Calculated properties

Crystal; Space group; Case; Method; Calculated direct gap Eg,dir [eV]
ordered Ge1.5Si1.5N4; R-3m, no. 166; +3.6% strain applied along the [1-100] axis; DFT (PBE); 1.387
ordered In0.25Ga0.25Al0.5P; P3m1, no. 156; -; DFT (PBEsol); 1.115